Simulation summary

Formula  Symmetry  Case  Method  Remark  Result
interstitial H near the interface of amorphous HfO2 on amorphous SiO2  -  0.7 Å into the amorphous SiO2 from interface 2, bonded to 1 O at charge +1, bonded to 1 Hf at charge -1  TASK  one site in one model; the H stays a proton, with its electrons on the stack's own atoms; its depth differs with its charge; the same calculation in HSE06 missed its lab check  effective correlation energy U_eff at charge state 0 -3.41 eV
ZrB2  P6/mmm  AlB2-type crystal, [2-1-10] shear loading on (0001), cell otherwise free to relax  r2SCAN  -  ρv² of the slowest elastic wave under 14% shear strain 124.2 GPa; ρv² of the slowest elastic wave under 21% shear strain 60.8 GPa
Y-doped t-ZrO2 (P42/nmc, 12.5% cation substitution, 3.12% of O sites vacant for charge compensation, dopants filling successive cation planes normal to the polar-phase c axis)  -  fully relaxed Zr28Y4O62 supercell  r2SCAN  the same calculation in r2SCAN+rVV10 missed its lab check; the tetragonal cell is distorted, and is tetragonal only on average; the cell is held, and may deform if free  ε_r^S (static, mean) 34.1; lowest principal low-frequency permittivity at constant strain, electronic plus ionic 27.6; median principal value of the static relative permittivity tensor, constant strain 35.0; largest principal static dielectric constant at fixed strain 39.5
aqueous conversion of [Co(C6H4O2)2]²⁻ (distorted tetrahedral, quartet, ligand bound by 4 phenolic O) to [Co(C6H4O2)2(H2O)]²⁻ (trigonal bipyramidal, quartet, ligand bound by 4 phenolic O)  -  balanced by liquid water; ligand, in any protonation state: catecholate  LC-ωPBE-D3(BJ)/SMD//B3LYP-D4 with no outer waters  not checked against measurements  ΔG° at 25 °C 25.7 kJ/mol
gas-phase reaction Ta(iBu)F4 → TaHF4 + Me2C=CH2  -  -  ωB97M(2)//PBE0-D3(BJ)  not checked against measurements  reaction enthalpy at 298 K 127.0 kJ/mol
amorphous HfO2 with 6.7 F per nm²  -  reaction Hf* + 4 F* + 3 Al(CH3)3(g) → Hf vacancy + HfF(CH3)3(g) + 3 AlF(CH3)2(g) at a top Hf atom (originally bonded to 5 F and 1 O), 1.19 nm² cell  RPBE//r²SCAN+rVV10  r2SCAN+rVV10 missed its lab check on which materials etch; one patch of a glass that a learned potential made; the surface is metastable, as it has a lower form  overall ΔE per removed atom 2.35 eV
hydrolysis of the Si–O bond of SiF3-OH in aqueous solution  -  extra explicit H2O: 3, medium: pure water, mechanism: associative  DLPNO-CCSD(T)/CBS//B3LYP-D4 plus ωB97M-V/SMD solvation  this method missed its lab check; in ωB97M-V/SMD it lies below a neighboring minimum, so is no barrier from that side  Gibbs energy ΔG of transition state 2 (transfer of hydrogen) relative to the infinitely separated reactants at 25 °C 14.6 kJ/mol
the first transition state in the aqueous cleavage of the Ga-O bond of Ga(OH)2(H2O)-OSi(OH)3 (a cluster model of a silicate of Ga) by F⁻  -  3 further explicit waters, etchant at 1 mol/L, a path on which the metal first binds the new group; at this point: Ga-F forms  ωB97M-V/SMD//B3LYP-D4  -  Wiberg bond order (WBO) of the gallium–oxygen bond to the leaving group 0.62; IAO charge on the central Ga atom 1.33 e; IAO atomic charge on the departing O atom -1.03 e; WBI(Ga–F, forming) 0.11
Mn at the Σ17 (410)[001] symmetric tilt grain boundary in fcc Cu  -  replacing Cu, 3.79 solute atoms per nm²  PBEsol  -  μ(Mn solute) 3.88 Bohr magnetons
O vacancy with added N near the amorphous SiO2/amorphous InGaZnO4 interface  -  0.8 Å into the a-InGaZnO4 from interface 1  r2SCAN  one site in one model; a metastable level in HSE06; the glass itself may hold the carrier; the same calculation in HSE06 missed its lab check  (+1/0) charge transition level above the a-InGaZnO4 VBM 0.69 eV
half-Heusler PtMgSb  F-43m  r2SCAN-relaxed structure  PBEsol + Boltzmann transport with a constant relaxation time  the same calculation in r2SCAN missed its lab check on Hall coefficients for a constant mean free path  ordinary Hall coefficient R_0 in the weak-field limit at 295 K (negative for electron-like carriers) 1.76 ×10⁻¹⁰ m³/C
gaseous SiMeCl  -  name: chloro(methyl)silicon  ωB97M-V without VV10//ωB97X-D3(BJ)  -  molecular dipole moment 1.75 D
intermediate in the insertion channel leading to Hf(SiH2F)F3 in the gas-phase HfF4 + SiH2 reaction  -  S = 0, new bonds formed and old bonds not yet broken  PBE0-D3(BJ)//ωB97X-D3(BJ)  not checked against measurements  H(298 K) − ΣH(free reactants, 298 K) -117.4 kJ/mol
free-standing slab model of the anatase (I41/amd) TiO2 (100) surface containing 8 cation layers  -  2×1 cell, with 4 × (O replaced by 2 F) on each face per 72 Å² cell  r²SCAN+rVV10  the same calculation in HSE06 missed its lab check; the k-mesh can miss a band edge  IP (bulk VBM, average of both sides) 9.70 eV
CH3OH adsorbed on Rh(111)  -  -  detailed balance with unit sticking on rev-vdW-DF2  this method missed its lab check on binding energies  lg(k_des/s⁻¹) at T = 200 °C 9.7; lg(k_des/s⁻¹) at T = 300 °C 10.7; lg(k_des/s⁻¹) at T = 400 °C 11.4
a Si dangling bond (backed by three Si) near the interface of Al2O3 on Si(001)  -  0.9 Å into the Si from interface 1, the upper (001) face of Si against Al2O3, total charge 0, reaction: Si-H → bare Si + H in a nearby bond  r²SCAN + transition-state theory with a kT/h prefactor  one path at one site in one model; the products have a lower arrangement; the same calculation in HSE06 missed its lab check  log10 of the reverse-reaction rate per second with zero-point vibrational energy correction, 125 °C 8.0; log10 of the reverse-reaction rate per second with zero-point vibrational energy correction, 400 °C 10.2